Compound & System & Functional & Remark & Result \\
\hline
a free-standing (010) film of 6 cation layers cut from polar orthorhombic (Pca21) HfO2 & polar axis c, 2×1 cell, bare, doped with 1 La for Hf and 1 interstitial H per 53 Å² cell, dopants in the middle layers & r2SCAN+rVV10 & not checked against measurements; its sign can depend on which middle layer the dopants took & change on doping in the vacuum-level step (face with the higher vacuum level before doping minus face with the lower vacuum level before doping) -0.71 eV \\
H interstitial near the interface of pseudomorphic In$_{0.5}$Ga$_{0.5}$As with InP(001) & 7.0 Å into the InP from interface 1, bonded to 1 P at charge +1, bonded to 1 In at charge -1, Fermi level at the VBM of In0.5Ga0.5As, against H2 molecules & DFT-r2SCAN & one site in one model; its depth differs with its charge; not checked against measurements & formation energy (charge +1) 0.79 eV; formation energy (charge -1) 1.97 eV \\
substrate-free HfO$_2$ film with a thickness of 6 cation layers, cut parallel to the (100) plane of the polar Pca21 crystal & polar axis c, with 1 NH3 taken up on each face per 25 Å² cell & r2SCAN+rVV10 & not checked against measurements; the bare film is only metastable & energy change from the bare film (per NH3 taken up, negative if favorable) -1.404 eV \\
clean surface of Al$_2$O$_3$ in the amorphous phase & surface Al atom (bonded to 3 O, and to Ru of the adsorbate; 0.5 Å below the adsorbate-free surface's top heavy atom) beside intact adsorbed RuCp2, coverage 0.90 per nm² & r2SCAN on r2SCAN+rVV10 geometries & one small patch, and a learned potential made the glass; a bond of the surface opens & Bader charge of Al (ground state) 2.40 e; Bader charge of Al (with the core hole, counting its charge) 2.40 e \\